Simulation summary

| Formula | Case | Method | Remark | off-normal exit angle of the reflected Kr projectile [degrees] | Angle between the incident and final velocities of the scattered Kr [degrees] |
|---|---|---|---|---|---|
| bare m-HfO$_{2}$($\bar{1}$11) surface | one impact of a neutral 25 eV Kr atom, incident normal to the surface, aimed at a point 0.1 Å from the highest Hf atom, on a line 1.69 Å from O at the top and 0.10 Å from Hf 0.9 Å under the top, slab at 0 K | r2SCAN molecular dynamics | not checked against measurements; one trajectory, not a mean | 16 | 164 |